We ran MACE-MPA-0 (machine-learned potential) on a neutral S vacancy (site 2 of 2) in Cd3S2Se in P3m1 (24-atom cell, from the pure elements) and found that its formation energy is 2.59 eV.
When a neutral C interstitial in Cu2Al3 in P-3m1 (30-atom cell, Al-rich) is calculated with RPBE (remark: doubtful: it includes the strain energy of another functional's geometry), the formation energy is 2.24 eV.
We ran DFT-PBEsol on a neutral O interstitial in orthorhombic LiCr3O8 in Pnnm (supercell size: 48 atoms, reference: pure elements) (remark: not the ground state) and found that its formation energy is 1.36 eV.
When a neutral Si antisite on the Co site (site 1 of 2) in orthorhombic Co3NiSi8 in Cmmm (supercell size: 24 atoms, reference: pure elements) is calculated with SevenNet-0 (machine-learned potential), the formation energy is 2.52 eV.
We ran PET-OMat-S (machine-learned potential) on a neutral Ge antisite on the Te site (site 6 of 7) in trigonal GeBiSb3Te7 in P3m1 (supercell size: 36 atoms, reference: pure elements) (remark: doubtful: it includes the strain energy of another functional's geometry) and found that its formation energy is 1.35 eV.
We ran DFT-PBE on a neutral vacancy on the Nb sublattice in tetragonal NbP in I4_1md (36-atom host supercell, P-rich regime) (remark: doubtful) and found that its formation energy is 2.40 eV.
When a neutral Zr interstitial in tetragonal ZrO2 (24-atom host supercell, O-rich regime) is calculated with DFT (LDA) (remark: doubtful: it includes the strain energy of another functional's geometry), the formation energy is 13.13 eV.
When a neutral O vacancy (site 3 of 4) in Ge3SiO8 in C2 (24-atom cell, from the pure elements) is calculated with DFT-r2SCAN, the formation energy is 4.23 eV.
When a neutral N vacancy (site 2 of 2) in β-Si3N4 in P63/m (28-atom cell, Si-rich) is calculated with optB86b-vdW (remark: doubtful: it includes the strain energy of another functional's geometry), the formation energy is 3.71 eV.
When a neutral H interstitial in rhombohedral B2NP in R3m (supercell size: 28 atoms, reference: pure elements) is calculated with DFT-PBEsol (remark: doubtful: it includes the strain energy of another functional's geometry), the formation energy is 0.81 eV.
We ran DFT-r2SCAN on a neutral vacancy on the Si sublattice in hexagonal LuSi2 in P6/mmm (36-atom host supercell, Si-rich regime) (remark: doubtful: it includes the strain energy of another functional's geometry) and found that its formation energy is -0.52 eV.
When a neutral vacancy on the Sc sublattice (next to 3 Se and 3 Te) in a sheet of BiSc3Se2Te3S (supercell size: 20 atoms, reference: pure elements) is calculated with DFT-PBE (remark: doubtful: the cell, or its vacuum, may be too small for this result), the formation energy is 3.97 eV.
We ran DFT-r2SCAN on a neutral La interstitial in tetragonal LaNiSi in I4_1md (supercell size: 30 atoms, reference: pure elements) (remark: doubtful: it includes the strain energy of another functional's geometry) and found that its formation energy is 2.32 eV.
When a neutral vacancy on the O sublattice (site 2 of 3) in theta-Al2O3 in C2/m (60-atom host supercell, O-rich regime) is calculated with DFT-r2SCAN, the formation energy is 6.80 eV.
We ran PBE+D3(BJ) on a neutral vacancy on the Cd sublattice (next to 4 Te) in trigonal Cd4SSeTe2 in P3m1 (supercell size: 32 atoms, reference: pure elements) (remark: doubtful: it includes the strain energy of another functional's geometry) and found that its formation energy is 2.32 eV.
We ran DFT-PBE on a neutral vacancy on the N sublattice (site 2 of 2) in beta-Ge3N4 in P6_3/m (28-atom host supercell, Ge-rich regime) and found that its formation energy is 2.48 eV.
We ran DFT-PBE on a neutral Ga interstitial in orthorhombic GaAl6PAs6 in Imm2 (supercell size: 28 atoms, reference: pure elements) and found that its formation energy is 2.62 eV.
When a neutral vacancy on the Mo sublattice in rhombohedral NbMoAl10 in R-3 (supercell size: 48 atoms, reference: pure elements) is calculated with PET-OMAD-S (machine-learned potential), the formation energy is 2.97 eV.
When a neutral vacancy on the C sublattice (site 3 of 3) in moissanite-6H (SiC) (48-atom host supercell, C-rich regime) is calculated with revPBE+D3(BJ) (remark: doubtful: it includes the strain energy of another functional's geometry), the formation energy is 4.37 eV.
When a neutral vacancy on the O sublattice (site 3 of 8) in monoclinic HfZrTi2O8 in Pm (supercell size: 24 atoms, reference: pure elements) is calculated with MACE-MPA-0 (machine-learned potential) (remark: doubtful), the formation energy is 5.54 eV.
When a neutral In antisite on the Sc site (site 2 of 2) in rhombohedral Sc4InN5 in R-3m (supercell size: 30 atoms, reference: pure elements) is calculated with DFT-PBEsol, the formation energy is 4.72 eV.
We ran PBE+D3(BJ) on a neutral vacancy on the Se sublattice (site 2 of 7) in trigonal Ga8Se7S in P3m1 (supercell size: 48 atoms, reference: pure elements) and found that its formation energy is 2.77 eV.
When a neutral vacancy on the Mg sublattice (4-fold site) in rhombohedral Mg2AsI in R3m (supercell size: 28 atoms, reference: pure elements) is calculated with MACE-MPA-0 (machine-learned potential), the formation energy is 0.73 eV.
We ran DFT-r2SCAN on a neutral vacancy on the Se sublattice (site 1 of 4) in trigonal HfZrSe4 in P-3m1 (supercell size: 36 atoms, reference: pure elements) (remark: doubtful: it includes the strain energy of another functional's geometry) and found that its formation energy is 3.35 eV.